reduced-density amorphous InGaZnO₄ (ρ = 5.24 g cm⁻³), Zn atom (bonded to 4 O at 1.91 to 2.01 Å), quenched sample no. 7, free of defects
functional: DFT-r2SCAN
remark: such values missed their lab check; a learned potential made the glass
electric quadrupole interaction constant C_Q(⁶⁷Zn): 28.5 MHz
quadrupolar asymmetry parameter ηQ: 0.19